Task: estimate the r²SCAN result for Tl as a dilute alloying solute in orthorhombic palladium monosilicide.
Answer: heat of solution of Tl on Si's site 1.10 eV, heat of solution of Tl on Si's site at saturation 1.10 eV, change of volume by one atom of Tl on Si's site 10.2 Å³ and binding energy of Tl on Si's site with a vacancy 0.20 eV